With rev-vdW-DF2, we obtain for MeSH adsorbed on bare Co(0001) (undissociated, 1.19 molecules/nm²) (remark: at best metastable, as a reacted form is lower in r2SCAN+rVV10) a shortest S-Co bond length between adsorbate and surface of 2.20 angstrom.